rVV10 gives Ba2BiNbO6 [Pmm2] (remark: doubtful) an electron effective mass of 3.23 mₑ.

PBEsol predicts that HfZrO4 [P2_1] has a mean Zr-site bond distance (CN = 7) of 2.155 Å.

PBE gives Sm2Mn3Ir9 [Cmcm] a formation energy of -0.25 eV per atom.

PBE gives LaZnSbSe [P4/nmm] a mass density of 6.321 g/cm³, an average nearest-neighbor distance of 2.871 Å, an a-axis length of 4.916 Å, a c lattice constant of 8.804 Å and a mean Se-site bond distance (CN = 4) of 2.958 Å.

PET-OMat-S+D3(BJ) (machine-learned potential) gives 1T-HfSe2 [P-3m1] (+1% biaxial strain in the (0001) plane) a lowest optical phonon frequency at Γ (imaginary shown as negative) of 87.60 1/cm.

PBE gives NaScPBr [R3m] a static dielectric constant κ of 16.5.

r2SCAN predicts that FeCoNi [I4mm] ((100) biaxial strain, ε = -1%) has a mean density of states in a window of roughly ±0.2 eV centred on E_F of 0.778 states/eV per atom, a mean Fermi speed of 3.449 10⁵ m/s, a spin polarization near E_F of -67.05 % and a maximum site-projected spin moment of 2.874 Bohr magnetons.

PBEsol predicts that CdHgS2 [P3m1] has a single-crystal elastic constant C33 of 93.99 GPa, a single-crystal elastic constant C44 of 13.96 GPa, a Poisson's ratio (Voigt–Reuss–Hill average) of 0.377, a polycrystalline longitudinal sound velocity of 3.645 km s⁻¹, a shear sound speed (polycrystalline) of 1.622 km s⁻¹ and an elastic Debye temperature θ_D of 186.0 K.

PW91 gives TaCrN2 [P-6] a net magnetic moment μ of 0.32 μB/atom.

MACE-MPA-0 (machine-learned potential) predicts that TaTi2W4Al [P4/mmm] has a Hill shear modulus of 44.77 GPa, a polycrystalline Young's modulus (Hill) of 124.3 GPa, a single-crystal elastic constant C11 of 271.0 GPa, a single-crystal elastic constant C12 of 118.3 GPa, a single-crystal elastic constant C13 of 169.2 GPa and a single-crystal elastic constant C33 of 213.6 GPa.

HSE06@PBE gives SnGe3Br8 [P-6m2] ((0001) biaxial strain, ε = -4.5%) a calculated minimum vertical band gap of 2.547 eV.

PBE gives Lu2Ge2O5 [P-3m1] (at 1.5 GPa) (remark: doubtful) a c lattice constant of 12.90 Å, a mass density of 7.440 g/cm³ and a volumetric change of -6.280 %.